Computed values

DFT-LDA gives Cs<sub>2</sub>ZrBr<sub>5</sub>I in I4mm (remark: doubtful: it includes the strain energy of another functional's geometry) an energy of formation of -1.89 eV per atom.
SevenNet-0+D3(BJ) (machine-learned potential) gives AlBiCl<sub>6</sub> in P312 an energy of formation of -1.40 eV per atom.
RPA@r²SCAN gives Sc2SbS in P-6m2 an energy of formation of -1.48 eV per atom.
HSE predicts that YPt<sub>2</sub>Cu in I4/mmm (remark: doubtful: it includes the strain energy of another functional's geometry) has an energy of formation of -0.91 eV per atom.